{"compound": "ligand exchange [Hf(OH)4(H2O)2] + C6H13NO4 → [Hf(C6H10NO4)(OH)(H2O)2] + 3 H2O in water", "system": "ligand, in any protonation state: bicinate", "method": "ωB97M-V/SMD//B3LYP-D4 with no outer waters", "remark": "not checked against measurements, and ωB97M-V/SMD's mean absolute error on binding constants is 9.3 log units", "base-10 logarithm of the equilibrium constant at 25 °C": 8.7, "ΔG° of reaction at 25 °C [kJ/mol]": -49.6}
{"compound": "β-Ga2O3", "space_group": "C2/m", "system": "Nb on Ga's site, octahedral Ga site, charge +1, 1 unpaired electron, no free-carrier scattering, 1e20 defects/cm³", "method": "r²SCAN + T-matrix and Boltzmann transport", "remark": "this method missed its lab check on dopants that give free carriers; the defect's scattering is probably a little low; leaves out scattering by the defect's spin or reorientation; the longest shear waves are probably too slow", "mean phonon relaxation rate due to defect scattering at 1 THz [ns⁻¹]": 0.11}
{"compound": "(0001)-oriented α-Al2O3 with a hydroxylated surface (15.3 bridging OH sites/nm²)", "system": "band of the Al-O stretch of OH bonded to two Al and Hf (the higher in wavenumber of 2 such; one mode per cell) at the reacting site before the step O-H* + (O)2HfCl2* → (O)3HfCl* + HCl (earlier: HfCl4 binds at O-H and loses Cl as HCl, then the grafted group loses Cl as HCl to another O-H), slab model with a cell area of 1.4 nm²", "method": "GGA-PBEsol", "remark": "such values missed their lab check in r2SCAN+rVV10; less sure, as it couples to atoms that were held", "ν̃_harm [1/cm]": 671}
{"compound": "V_N near the SiO2/GaN interface on the polar faces of GaN", "system": "distance from interface 2 5.9 Å, within GaN, (000-1) N-face in contact with SiO2", "method": "HISS", "remark": "one site in one model; an unsure charge correction; the same calculation in HSE06 missed its lab check", "+3/+1 CTL relative to the GaN VBM [eV]": 0.98}
{"compound": "gaseous W(vtms)(CO)4", "system": "name: tetracarbonyl(vinyltrimethylsilane)tungsten", "method": "G0W0@ωB97X-D3(BJ)//ωB97X-D3(BJ)", "remark": "not checked against measurements", "electron binding energy of occupied level 25, numbered downward from the highest with degenerate levels taken together [eV]": 22.5, "electron binding energy of occupied level 26, numbered downward from the highest with degenerate levels taken together [eV]": 23.3, "electron binding energy of occupied level 27, numbered downward from the highest with degenerate levels taken together [eV]": 24.3, "electron binding energy of occupied level 28, numbered downward from the highest with degenerate levels taken together [eV]": 33.6, "electron binding energy of occupied level 29, numbered downward from the highest with degenerate levels taken together [eV]": 34.2}
{"compound": "InGaZnO4 in the R3m structure with 11.1% Lu occupancy of the Ga positions (dopant density 1.4×10²¹ cm⁻³)", "system": "crystal with separate Ga and Zn layers, neutral dopants in a periodic supercell, undoped r2SCAN lattice parameters, without SOC", "method": "TASK on r²SCAN geometries", "remark": "not checked against measurements", "impurity potential seen by electrons 1.51 eV from EC at a crystal momentum transfer of 0.73 Å⁻¹ (rms matrix element × V_cell) [eV Å³]": 54}
{"compound": "SiC", "space_group": "P63mc", "system": "He interstitial at the C-core 90° basal Shockley partial dislocation, 4H polytype, Burgers vector 1/3⟨1-100⟩, line along ⟨11-20⟩, glide plane (0001), core structure: glide set, with the single-period reconstruction, one defect per 12.3 Å of line", "method": "HSE06 on r²SCAN geometries", "remark": "not checked against measurements", "most stable charge state at the dislocation core with the Fermi level at mid-gap [e]": 0.00, "ground-state charge of the defect in bulk material away from the dislocation, EF at the middle of the band gap [e]": 0.00}
{"compound": "amorphous GaZnO_x (Ga/Zn = 1/1)", "system": "Zn atom (bonded to 5 O; 3.46 Å from the defect) at an O vacancy holding one H (charge -1; as H on metal; the missing O was bonded to 2 Ga and 1 Zn; nearest metals Zn at 1.7 Å, Ga at 1.7 Å, Ga at 2.1 Å, Zn at 3.4 Å and Ga at 3.5 Å)", "method": "r²SCAN", "remark": "such values missed their lab check; a learned potential made the glass; metals trap two of the electrons", "⁶⁷Zn quadrupolar coupling constant C_Q [MHz]": 18.8, "η (EFG)": 0.65}
{"compound": "the reaction N2H4* → 2 NH2* on Ru(10-15) precovered with 1.8 (Cp) per nm²", "system": "1.69 nm² cell", "method": "RPBE//rev-vdW-DF2", "forward activation barrier from the adsorbed reactant [eV]": 0.19, "reverse activation barrier from the separately adsorbed products [eV]": 2.78}
{"compound": "Si/Ti-terminated TiSi(210) with one Si atom 0.7 Å below the surface replaced by Hf", "system": "axes b < c < a", "method": "RPBE on rescaled rev-vdW-DF2 geometries", "remark": "the same calculation in rev-vdW-DF2 missed its lab check on pure metals", "substitution energy E_sub (Hf on the Si site, elemental solid reference states) [eV]": 2.82, "energy change on moving the impurity to this site from an equivalent site 5.0 Å below the surface [eV]": -0.62}
{"compound": "amorphous In-Zn oxide (In:Zn = 1:5)", "system": "Zn atom (with a share of the trapped electrons; neighbours O at 1.95, 1.95 and 2.07 Å; nearest metal In at 2.68 Å; 1.95 Å from the defect) at an O vacancy (charge 0; the missing O was bonded to 2 In and 2 Zn; nearest metals In at 1.2 Å, Zn at 2.0 Å, In at 2.5 Å, Zn at 2.7 Å and Zn at 3.6 Å)", "method": "r²SCAN", "remark": "not checked against measurements; a learned potential made the glass; with the core hole its sign may differ", "initial-state ΔBE(Zn 1s) vs. the Zn mean in the defect-free film [eV]": 0.60, "Zn 1s BE shift (initial state only, same atom, defective minus pristine) [eV]": 0.78}
{"compound": "atomic Si adsorbed on Si-terminated tetragonal WSi2(112) precovered with 14.5 Si per nm²", "system": "periodic surface cell of 1.24 square nanometres", "method": "RPBE//rev-vdW-DF2", "remark": "the same calculation in rev-vdW-DF2 missed its lab check on clean surfaces; the search may have missed a lower arrangement of the layer", "reaction energy of formation from gaseous SiH4 and gaseous H2 [eV]": 0.07, "ΔE_ads relative to the clean surface (positive = weaker adsorption) [eV]": 0.02}
{"compound": "monoclinic HfO2", "space_group": "P21/c", "system": "Sn-Sn pair (Sn_Hf–Sn_Hf), charge +1, spin 1/2, about C1 symmetry, nucleus: O with 1 Sn at 2.17 Å and 2 Hf at 2.18 to 2.24 Å, with the most spin", "method": "r²SCAN on HSE06 geometries", "e²qQ/h for ¹⁷O [MHz]": -9.17, "spin density integrated over the atom's Voronoi cell [electrons]": 0.610}
{"compound": "first TS on the In–O cleavage pathway for attack of HF together with H3O⁺ on the In2O3 model cluster In(OH)2(H2O)-OIn(OH)2(H2O) in water", "system": "3 further explicit waters, etchant at 1 mol/L, its parts already together, a path on which the metal first binds the new group; at this point: In-F forms", "method": "ωB97M-V/SMD//B3LYP-D4", "Wiberg bond index (WBI) for the incipient In–F bond": 0.14}
{"compound": "Si-O bond-breaking reaction of water with the borosilicate glass model Si(OH)3-OB(OH)2 in aqueous solution (aided by NH3)", "system": "3 added explicit waters, c(etchant) = 1 mol/L, along the associative path", "method": "PBE0-D3(BJ)/SMD//B3LYP-D4", "remark": "this method missed its lab check", "ΔG‡ at 25 °C (maximum rise in G from the reactants or any prior minimum) [kJ/mol]": 50.2, "log10 k (Eyring, per bond, k in s⁻¹, 25 °C, 1 M etchant)": 4.0}
{"compound": "Ir", "space_group": "Fm-3m", "system": "cleavage along a (111) plane doped with Ge at Ir sites, Ge areal density 3.91 nm⁻², i.e. 1 per 4 in-plane primitive cells, uncharged cell, interlayer spacing 2.22 Å at the cut", "method": "RPBE on rescaled r²SCAN geometries", "remark": "the same calculation in r2SCAN missed its lab check", "change in relaxed work of separation per Ge atom (bulk-to-surface segregation energy, negative if embrittling) [eV]": -1.05, "relative change in relaxed W_sep vs. the pure crystal [%]": -15.5}